Computed values

Q: What does DFT-PBEsol give for an Ag(Ru) center in rhombohedral Sc4Ru2PdGa (No. 166) (site fraction 1/8)?
A: The density of states within about 0.4 eV of the Fermi level is 0.532 states/eV per atom.

Q: What does DFT-r2SCAN give for a neutral V(Si) center (next to 4 Mo, 5 Si and 1 W) in tetragonal NbWMo2Si8 (No. 139) (24-atom simulation cell)?
A: The density of states within about 0.4 eV of the Fermi level is 0.374 states/eV per atom.

Q: What does v2-sregTM give for a neutral Ag-on-Cl antisite (5-fold site) in CsAgCl3 (I4/mmm) (40-atom cell)?
A: The density of states within about 0.4 eV of the Fermi level is 0.253 states/eV per atom.

Q: What does DFT-HSE06 give for a neutral V(Pd) center (site 1 of 5) in tetragonal Pd14InSb (No. 123) (32-atom simulation cell)?
A: The density of states within about 0.4 eV of the Fermi level is 0.729 states/eV per atom.

Task: estimate the HISS result for monoclinic AlInB4N2Sb4 (No. 8) (remark: doubtful: the average over energy may be far from the value at the Fermi level itself, and can even change the other way).
Answer: density of states within about 0.4 eV of the Fermi level 0.041 states/eV per atom

Task: estimate the HISS result for a Bi(P) center in hexagonal Zr5Sn3P (No. 193) (site fraction 1/4).
Answer: density of states within about 0.4 eV of the Fermi level 0.374 states/eV per atom

Task: estimate the HSE03 result for a neutral Nb(Ti) center in tetragonal TiTa2NbC4 (No. 123) (32-atom simulation cell).
Answer: density of states within about 0.4 eV of the Fermi level 0.281 states/eV per atom

Task: estimate the DFT-PBEsol result for a neutral V(C) center (site 4 of 8) in trigonal Ta4MoSi3C8 (No. 156) (48-atom simulation cell).
Answer: density of states within about 0.4 eV of the Fermi level 0.413 states/eV per atom

Task: estimate the DFT-r2SCAN result for a Si(Ge) center in tetragonal SrCuPtGe2 (No. 119) (site fraction 1/10).
Answer: density of states within about 0.4 eV of the Fermi level 0.432 states/eV per atom

Q: What does SOGGA11 give for an Ag(In) center in orthorhombic PdAu5In2 (No. 55) (site fraction 1/8)?
A: The density of states within about 0.4 eV of the Fermi level is 0.344 states/eV per atom.

Task: estimate the DFT-r2SCAN result for tetragonal Mg2In9Sn (No. 123).
Answer: density of states within about 0.4 eV of the Fermi level 0.407 states/eV per atom

Task: estimate the HSEsol result for a neutral O(i) center in hexagonal Sr4Mg3 (No. 191) (42-atom simulation cell).
Answer: density of states within about 0.4 eV of the Fermi level 0.826 states/eV per atom

Task: estimate the DFT-HSE06 result for a neutral Mo(Nb) center in cubic Nb3Mo5 (No. 229) (32-atom simulation cell).
Answer: density of states within about 0.4 eV of the Fermi level 0.478 states/eV per atom

Task: estimate the DFT-PBEsol result for Co2PtNi9 (P4/mmm).
Answer: density of states within about 0.4 eV of the Fermi level 1.397 states/eV per atom, spin polarisation near the Fermi level -64.11 % and largest spin moment on one atom 1.764 μB

Task: estimate the DFT-PBEsol result for a W(Mo) center in tetragonal TiMoAl4 (No. 119) (site fraction 1/4).
Answer: density of states within about 0.4 eV of the Fermi level 0.623 states/eV per atom

Task: estimate the DFT-r2SCAN result for a Mg(Mn) center in tetragonal CrMnRh6 (No. 123) (site fraction 1/4).
Answer: density of states within about 0.4 eV of the Fermi level 1.065 states/eV per atom, spin polarisation near the Fermi level 26.10 %, net spin moment of the cell 15.31 μB and largest spin moment on one atom 3.821 μB

Task: estimate the DFT-HSE06 result for cubic TiTaMoRu (No. 216).
Answer: density of states within about 0.4 eV of the Fermi level 0.599 states/eV per atom

Task: estimate the DFT-r2SCAN result for Hf substituting for Zr in ZrNi2Si2 (P4/nmm) (1 in 8).
Answer: density of states within about 0.4 eV of the Fermi level 0.449 states/eV per atom

Q: What does optB88-vdW give for a Zn(Ag) center in hexagonal Ag2V3S6Te (No. 189) (site fraction 1/6)?
A: The density of states within about 0.4 eV of the Fermi level is 0.383 states/eV per atom.

Q: What does v2-sregTM give for monoclinic Zr4PdPt3Ge4 (No. 6)?
A: The density of states within about 0.4 eV of the Fermi level is 0.290 states/eV per atom.

Q: What does BLYP give for monoclinic Sc3Au2Zn4 (No. 12)?
A: The density of states within about 0.4 eV of the Fermi level is 0.641 states/eV per atom.

Task: estimate the DFT-r2SCAN result for a Pb(Ca) center in rhombohedral CaYS2 (No. 166) (site fraction 1/7).
Answer: density of states within about 0.4 eV of the Fermi level 0.360 states/eV per atom

Q: What does DFT-r2SCAN give for a Zn(Mn) center in orthorhombic MnAu2 (No. 62) (site fraction 1/8)?
A: The density of states within about 0.4 eV of the Fermi level is 0.378 states/eV per atom, the spin polarisation near the Fermi level is -3.55 %, the net spin moment of the cell is 4.282 μB and the largest spin moment on one atom is 4.184 μB.

Task: estimate the r²SCAN+SOC result for cubic MgRhPdZn (No. 216).
Answer: density of states within about 0.4 eV of the Fermi level 0.290 states/eV per atom